Within r2SCAN, AuPdSn₈ in No. 21 is found to have a mean density of states in a window of roughly ±0.2 eV centred on E_F of 0.340 states/eV per atom.

Within PBE, a (10-10)-oriented surface of mercury sulfide in No. 186 (7.4 Å thick film) is found to have a mean distance to the closest neighbouring atom of 2.484 Å, a separation of the film's two opposite outermost atomic planes of 6.754 Å and a shortest interatomic distance of 2.435 Å.

A platinum substitutional on nickel (Pt(Ni)) in HfNi₂Si₂ in No. 139 (1-in-10 replacement) was studied in PW91, where its mean density of states in a window of roughly ±0.4 eV centred on E_F equals 0.516 states/eV per atom.

BaSrTi2O6 in Imm2 was studied in PW91, where its atomic volume equals 13 A^3/atom.

CdFeO₂ in No. 98 was studied in PBE+U, where its net magnetization equals 1.0 Bohr magnetons per atom.

Within PBE+D3(BJ), a sheet of HfSTe in P3m1 (2 layers) is found to have a mean distance to the closest neighbouring atom of 2.649 Å, a height difference Δz between the highest and lowest atoms of 9.496 Å and an average interlayer spacing of 6.268 Å.

Within PBE, CrMo₇N₈ in No. 8 is found to have a mean density of states in a window of roughly ±0.4 eV centred on E_F of 0.441 states/eV per atom.

Within PBEsol, CaO₆SnSrTi in No. 82 is found to have an effective mass of electrons of 0.75 mₑ.

orthorhombic GeS in Pnma was studied in PET-OMat-S (machine-learned potential) (remark: doubtful: it includes the strain energy of another functional's geometry), where its formation enthalpy equals -0.3 eV/atom. In experiments on GeS (Pnma), the formation enthalpy is -69 kJ/mol (orthorhombic).

A (100)-oriented surface of Cd₂HgSSe₂ in No. 44 (4.3 Å thick film) was studied in PBEsol, where its electron affinity (EA) equals 4.1 eV.

Al₂AsGa₂Sb₃ in No. 160 was studied in PET-MAD-S 1.6 (machine-learned potential), where its Hill shear modulus equals 31.60 GPa, its E_VRH equals 79.52 GPa, its C11 equals 101.1 GPa, its C12 equals 34.53 GPa, its C13 equals 27.08 GPa and its C33 equals 113.5 GPa.

A neutral Cu vacancy in Pt3CuAl4 in R3 (32-atom cell, from the pure elements) was studied in r2SCAN+SOC (remark: doubtful: it includes the strain energy of another functional's geometry), where its defect formation enthalpy ΔH_f equals 0.1 eV.

half-Heusler NiSbZn was studied in PBE, where its mean density of states in a window of roughly ±0.4 eV centred on E_F equals 0.372 states/eV per atom.

Within LDA, Mg3Cu2Ag3 in C222 is found to have an atomic volume of 15 A^3/atom.

Within r2SCAN, Sc3Al2N5 in C2/m is found to have an atomic volume of 10 A^3/atom.

Mo4SeTe7 in P3m1 was studied in rev-vdW-DF2, where its cell parameter a equals 3.505 Å and its c-axis lattice parameter equals 27.87 Å.